zinc blende indium phosphide [F-43m], V_In–O_P pair, charge -1, spin 1/2, about Cs symmetry, nucleus: In with 4 P at 2.54 to 2.58 Å, 2.55 Å from the atom with the most spin, mean of 2 alike by r2SCAN on HSE06 geometries -> atomic spin population (Voronoi partitioning) 0.003 electrons
silicon-I, Sn_Si–Se_Si pair, charge +1, spin 1/2, about C3v symmetry, nucleus: Se with 3 Si at 2.51 Å and 1 Sn at 2.71 Å, part of the defect, 2.51 Å from the atom with the most spin by r2SCAN on HSE06 geometries (remark: probably depends on the cell's size) -> atomic spin population (Voronoi partitioning) 0.023 electrons
C [Fd-3m], Fe on C's site, charge +1, spin 1/2, about D2d symmetry, nucleus: C with 3 C at 1.51 Å and 1 Fe at 1.75 Å, 1.75 Å from the atom with the most spin, mean of 4 alike by r2SCAN on HSE06 geometries -> atomic spin population (Voronoi partitioning) -0.031 electrons
zinc blende gallium phosphide [F-43m], Cu_Ga, charge 0, spin 1, about C3v symmetry, nucleus: P with 1 Cu at 2.31 Å and 3 Ga at 2.34 to 2.37 Å, 2.31 Å from the atom with the most spin, mean of 3 alike by DD-PBE0 on HSE06 geometries (remark: sensitive to the k-mesh) -> atomic spin population (Voronoi partitioning) 0.226 electrons
baddeleyite (zirconium dioxide), Ti_Zr–Hf_Zr pair, charge -1, spin 1/2, about C1 symmetry, nucleus: Zr with 7 O at 2.06 to 2.29 Å, 3.43 Å from the atom with the most spin by PBEsol on HSE06 geometries -> atomic spin population (Voronoi partitioning) 0.009 electrons
4H-silicon carbide [P6_3mc], vanadium-for-Si substitution complexed with a Mg-for-Si substitution, 4H polytype, charge -2, spin 1/2, on the quasi-cubic site of Si and the quasi-cubic site of Si, about C1 symmetry, nucleus: Si with 4 C at 1.81 to 1.91 Å, 3.1 Å from the atom with the most spin by r2SCAN on HSE06 geometries -> atomic spin population (Voronoi partitioning) 0.009 electrons
monoclinic hafnia [P2_1/c], H_i–Zr_Hf pair, charge 0, spin 1/2, about C1 symmetry, nucleus: Hf with 7 O at 2.06 to 2.25 Å, 3.23 Å from the atom with the most spin by PBEsol on HSE06 geometries (remark: this charge is never the stable one) -> atomic spin population (Voronoi partitioning) 0.096 electrons
zircon-type hafnium silicate, B_Si–B_Si pair, charge -1, spin 1/2, about C1 symmetry, nucleus: Si with 4 O at 1.62 to 1.63 Å, 3.21 Å from the atom with the most spin by r2SCAN on HSE06 geometries (remark: this charge is never the stable one) -> atomic spin population (Voronoi partitioning) -0.001 electrons
α-quartz GeO2 [P3121], Y on Ge's site, charge 0, spin 1/2, about C1 symmetry, nucleus: Ge with 4 O at 1.74 Å, 3.69 Å from the atom with the most spin by PBEsol on HSE06 geometries (remark: a lower, rearranged state exists) -> atomic spin population (Voronoi partitioning) 0.000 electrons
rock salt magnesium oxide, Sc_Mg–Sc_Mg pair, charge +1, spin 1/2, about D2h symmetry, nucleus: Sc with 6 O at 2.11 to 2.17 Å, part of the defect and with the most spin, mean of 2 alike by PBEsol on HSE06 geometries -> atomic spin population (Voronoi partitioning) 0.382 electrons
hexagonal lanthana, Ti_La, charge +2, spin 1/2, about Cs symmetry, nucleus: Ti with 4 O at 1.82 to 1.84 Å, part of the defect, 3.32 Å from the atom with the most spin by HSE06 -> atomic spin population (Voronoi partitioning) -0.008 electrons, d-projected spin magnetization within the atom's PAW sphere -0.006 electrons
ZrSiO4 [I41/amd], F on O's site next to F on O's site, charge +1, spin 1/2, about C2 symmetry, nucleus: Zr with 6 O at 2.14 to 2.33 Å and 2 F at 2.32 Å, with the most spin by HSE06 (remark: this charge is never the stable one) -> atomic spin population (Voronoi partitioning) 0.740 electrons, s contribution to the site's PAW-sphere spin magnetisation 0.066 electrons, l = 1 component of the spin population in the atom's PAW sphere -0.004 electrons, d-projected spin magnetization within the atom's PAW sphere 0.590 electrons, f-electron spin density integrated over the atomic PAW sphere 0.001 electrons
rutile (titanium dioxide), Ta_Ti, charge 0, spin 1/2, about C2v symmetry, nucleus: Ti with 6 O at 1.86 to 2.03 Å, 2.86 Å from the atom with the most spin, the lower in isotropic coupling's size of 2 such by DD-PBE0 on HSE06 geometries (remark: the defect's images may have set the spin's place) -> atomic spin population (Voronoi partitioning) 0.100 electrons
zinc blende Si0.5Ge0.5, H_i–Ga_Si pair, an ordered alloy, charge -1, spin 1/2, about Cs symmetry, nucleus: Si with 4 Ge at 2.38 to 2.40 Å, 8.23 Å from the atom with the most spin by HSE06 (remark: this charge is never the stable one; probably depends on the cell's size) -> atomic spin population (Voronoi partitioning) 0.012 electrons, s contribution to the site's PAW-sphere spin magnetisation 0.002 electrons, l = 1 component of the spin population in the atom's PAW sphere 0.003 electrons
corundum (aluminum oxide), Cr_Al, charge -2, spin 5/2, about C3 symmetry, nucleus: Al with 6 O at 1.80 to 2.10 Å, 2.87 Å from the atom with the most spin, mean of 3 alike by PBEsol on HSE06 geometries -> atomic spin population (Voronoi partitioning) 0.010 electrons
HfZrO4 [Pc], F on O's site next to Y on Zr's site, polar orthorhombic phase, Hf and Zr in alternate (001) planes, charge +1, spin 1/2, on the O site with 1 Hf and 2 Zr at a mean 2.11 Å, about C1 symmetry, nucleus: Hf with 7 O at 2.09 to 2.24 Å, 2.12 Å from the atom with the most spin by r2SCAN on HSE06 geometries (remark: a lower, rearranged state exists) -> atomic spin population (Voronoi partitioning) -0.011 electrons
β-gallium(III) oxide, Hg_Ga, charge 0, spin 1/2, on the Ga site with 6 O at a mean 2.00 Å, about C1 symmetry, nucleus: Hg with 6 O at 2.10 to 2.40 Å, part of the defect and with the most spin by HSE06 -> atomic spin population (Voronoi partitioning) 0.259 electrons, s contribution to the site's PAW-sphere spin magnetisation -0.029 electrons, l = 1 component of the spin population in the atom's PAW sphere -0.019 electrons, d-projected spin magnetization within the atom's PAW sphere 0.290 electrons
zinc-blende GaAs [F-43m], B on Ga's site next to Ga on As's site, charge -1, spin 1/2, about Cs symmetry, nucleus: Ga with 1 B at 2.12 Å and 3 Ga at 2.43 to 2.54 Å, part of the defect and with the most spin by DD-PBE0 on HSE06 geometries -> atomic spin population (Voronoi partitioning) 0.200 electrons